Computed values

When a neutral N vacancy in Mn3AgN (space group P-4m2) (30-atom cell) is calculated with GGA-PBEsol, the density of states within about 0.4 eV of the Fermi energy is 0.878 states/eV per atom, the total spin moment per cell is 0.003 Bohr magnetons and the maximum site-projected spin moment is 2.887 Bohr magnetons.
We ran DFT-LDA on the (001) surface of Pd2Al (space group Pnma) (3.9 Å film) and found that its WF is 4.83 eV.
When Cd8Te3Se4S (space group P3m1) is calculated with Stillinger-Weber (force field), the Hill-averaged shear modulus GH is 26.32 GPa, the E_VRH is 66.99 GPa, the elastic stiffness coefficient c11 is 84.24 GPa, the elastic stiffness coefficient c12 is 32.60 GPa, the elastic stiffness coefficient c13 is 29.21 GPa and the elastic stiffness coefficient c33 is 91.51 GPa.
When a neutral Zn vacancy (site 3 of 3) in MgZnSe2 (space group Cm) (24-atom cell, from the pure elements) is calculated with HSE (remark: doubtful: it includes the strain energy of another functional's geometry), the E_form is 4.31 eV.
When a neutral Si-site vacancy in NiFeCaSi2 (space group I-4m2) (calculated in a cell of 45 atoms) is calculated with r2SCAN+rVV10, the density of states within about 0.4 eV of the Fermi energy is 0.608 states/eV per atom, the spin polarisation near the Fermi level is -11.84 %, the total spin moment per cell is 18.64 Bohr magnetons and the maximum site-projected spin moment is 2.877 Bohr magnetons.
We ran HSE on Pb2U (space group Cmmm) and found that its calculated band gap Eg is 0.00 eV.
When Ni12W2Re (space group I4/m) is calculated with GGA-PBEsol, the volume per atom is 11.2 A^3/atom.
When NiNbHfSi2 (space group C2/m) is calculated with r²SCAN, the density of states within about 0.2 eV of the Fermi energy is 0.477 states/eV per atom.
When the (001) surface of W4Mo4Cr (space group Fmmm) (13.2 Å film) is calculated with r²SCAN, the γ_surf is 3.16 J/m².
We ran GGA-PBEsol on AgZnMgF5 (space group Cmc21) and found that its bulk modulus is 74 GPa.
We ran DFT-LDA on the (110) surface of CoMoVTi (space group P4mm) (t_film = 4.3 Å) (remark: doubtful: it includes the strain energy of another functional's geometry) and found that its γ_surf is 2.60 J/m².
We ran HSE on a neutral Pd-on-Te antisite (4-fold site) in Pd3Te8 (space group R-3) (33-atom cell) and found that its density of states within about 0.4 eV of the Fermi energy is 0.444 states/eV per atom.
We ran HSE on PdCoV2 (space group P4/mmm) and found that its density of states within about 0.2 eV of the Fermi energy is 0.692 states/eV per atom and its average Fermi velocity is 4.773 10⁵ m/s.
When the (111) surface of Al2Sc6O (space group Fm-3m) (t_film = 15.2 Å) is calculated with r2SCAN+rVV10, the WF is 3.95 eV.
When BiPt16Sb (space group C2/m) is calculated with GGA-PBEsol, the bulk modulus is 246 GPa.
When a neutral Al-site vacancy in AlAgBaH6 (space group F-43m) (36-atom supercell, referenced to the pure elements) is calculated with MACE-MPA-0 (machine-learned potential), the E_form is 1.49 eV.
We ran r²SCAN on a (110) film of CoGaGe (about 10 Å thick (on the ordered crystal's own axes)) and found that its calculated band gap Eg is 0.00 eV.
We ran GGA-PBEsol on the (010) surface of TaNbMnB4 (space group Imm2) (4.8 Å film) and found that its net spin moment is 0.28 μB/atom.
When IrK2Cl2Br4 (space group C2/m) is calculated with MGGAC, the net spin moment is 0.11 μB/atom.
We ran HSE on TiZrO4 (space group Pmc21) and found that its volume per atom is 12.9 A^3/atom.
When a nanosheet of W2NbS4Te2 (space group Cm) (thickness of 2 layers) is calculated with HSE, the calculated band gap Eg is 0.00 eV.
When the (100) surface of Zn3Ca2 (space group Immm) (t_film = 4.4 Å) is calculated with GGA-PBEsol, the calculated band gap Eg is 0.00 eV.
When SrPdTe (space group I41md) is calculated with PET-OMAD-S (machine-learned potential), the bulk modulus is 60 GPa.
We ran MACE-MPA-0+D3(BJ) (machine-learned potential) on the (11-20) surface of Cd4HgSe5 (space group R3m) (6.5 Å film) and found that its γ_surf is 0.43 J/m².
We ran r2SCAN+rVV10 on the (100) surface of CuNi2Zr (space group I4/mmm) (t_film = 7.6 Å) and found that its WF is 4.12 eV.
When Sn2Ca3O7 (space group Cmc21) is calculated with optB88-vdW (remark: doubtful: it includes the strain energy of another functional's geometry), the E_form is -2.64 eV/atom.
We ran N12 on Bi3Ni2CoLa9 (space group P-3m1) (remark: doubtful: it includes the strain energy of another functional's geometry) and found that its excess enthalpy over a mechanical mixture of Pm-3m La3CoBi and Pm-3m La3NiBi is 0.950 meV per atom.
When a neutral Ag-site vacancy (site 2 of 4) in AlAg (space group I4mm) (supercell of 24 atoms, under aluminum-rich conditions) is calculated with r²SCAN, the E_form is 0.67 eV.
We ran GAM on the (11-20) surface of AlZn2Ba (space group R-3m) (t_film = 6.6 Å) (remark: doubtful: it includes the strain energy of another functional's geometry) and found that its γ_surf is 0.62 J/m².
When Br at the S position (site 2 of 3) in MoWS3Se (space group P-3m1) (1 out of 18) is calculated with r2SCAN+D3(BJ), the length of lattice vector a is 3.202 angstrom, the unit-cell parameter c is 25.25 angstrom, the ⟨dNN⟩ (dopant site, 3-fold coordination) is 2.631 angstrom and the per-atom volume change ΔV/V0 is 0.799 %.
When neutral interstitial N in GaScCa (space group P4/nmm) (calculated in a cell of 24 atoms) is calculated with r²SCAN, the density of states within about 0.4 eV of the Fermi energy is 0.635 states/eV per atom.
We ran HSE on the (010) surface of Hf3Sc2YN6 (space group C2/m) (t_film = 9.6 Å) and found that its calculated band gap Eg is 0.00 eV.